DFT results

Within r2SCAN, a substitutional Si impurity at the Ga site adjacent to a substitutional N impurity at the O site in IGZO (InGaZnO4) (P2/m) (cation-ordered supercell, global-minimum configuration found per charge state) (remark: not checked against measurements) is found to have a relaxation volume of the defect with charge +1, electron chemical potential at the VBM of -0.2 Å^3 and a relaxation volume in charge state +1 with the Fermi level at the conduction band minimum of 2.9 Å^3.
Cl hopping between interstitial positions in germanium (Ge) (path: the lowest for long-range travel, charge +1) was studied in HSE06, where its migration barrier equals 1.79 eV.
Within r2SCAN, an O atom (bonded to 1 In and 2 Zn; 3.73 Å from the defect) at interstitial H (charge -1; as a hydroxyl; nearest metals Zn at 2.4 Å, Zn at 2.5 Å, In at 2.5 Å, Zn at 2.5 Å and In at 2.9 Å) in amorphous In-Ga-Zn oxide (In:Ga:Zn = 5:1:6) (remark: not checked against measurements; a learned potential made the glass; metals trap two of the electrons, and in HSE06 such forms are almost never as stable as charge +1; includes a lasting rearrangement of the glass; without the cell's charged background, about 0.2 eV higher per unit of positive charge; with the core hole its sign may differ) is found to have an O 1s BE shift (initial state only) vs. mean O BE of the defect-free film of -0.16 eV and an initial-state chemical shift of the O 1s XPS binding energy from the same atom's defect-free value of -0.11 eV.
Within harmonic transition-state theory on optB88-vdW//rev-vdW-DF2, the reaction Ti(C2H4)CpCl2* → TiCpCl2* + C2H4* on Al-terminated Al3Ti(110) (remark: the same calculation in rev-vdW-DF2 missed its lab check on barriers) is found to have a log10 of the rate constant of the forward reaction in s⁻¹ at 200 °C of 8.5, a log10 of the rate constant of the forward reaction in s⁻¹ at 300 °C of 9.6, a log10 of the rate constant of the forward reaction in s⁻¹ at 400 °C of 10.3 and a log10 of the reverse reaction rate per site in s⁻¹ at unit coverages and 300 °C of 4.9.
The reaction SiMe3(NMe2) → SiMe3* + NMe2* (SiMe3(NMe2) = (dimethylamino)trimethylsilane) on Cu(110) (clean surface) (lateral cell area: 1.08 nm²) was studied in optB88-vdW//r²SCAN+rVV10 (remark: not checked against measurements), where its ΔEr for forming the adsorbed products from the non-interacting reactants equals -0.82 eV.
gaseous Se(OH)(OEt) (name: ethoxo(hydroxo)selenium) was studied in ωB97X-D3(BJ), where its shortest distance from the central selenium atom to a ligand oxygen atom equals 1.769 Å, its max. central atom-ligand distance d(Se-O) equals 1.785 Å and its O–Se–O angle equals 100 °.
CsCl-type GaIr (r2SCAN-relaxed structure) was studied in LAK + Boltzmann transport with a constant mean free path (remark: not checked against measurements), where its [ρ(B) − ρ(0)]/ρ(0) (orbital, B ⊥ J, mean of three axes, Bλ = 100 T nm) equals 1.3 %, its [ρ(B) − ρ(0)]/ρ(0) (orbital, B ⊥ J, mean of three axes, Bλ = 1000 T nm) equals 41 %, its orbital magnetoresistance with field parallel to current (average of three axes, B times mean free path = 100 T nm) equals 0.49 % and its orbital magnetoresistance with field parallel to current (average of three axes, B times mean free path = 1000 T nm) equals 5.7 %.
One N2 molecule in amorphous Si28B24N54C8H10 cell representing SiBCN with 8 at.% H (at the diffusion bottleneck of one model cell, within a ring of 8 silicon, 3 boron and 11 nitrogen atoms, centred 1.91 Å from the nearest atom of the undistorted glass, with a closest contact of 2.21 Å between N and H) was studied in PBE0-D3(BJ) on r²SCAN+rVV10 geometries (remark: not checked against measurements; the glass is a bond-switching model; for the intact gas, which may also react with the glass), where its gas permeation barrier, taken as the maximum insertion energy along the easiest path through the glass with respect to the free gas equals 1.13 eV.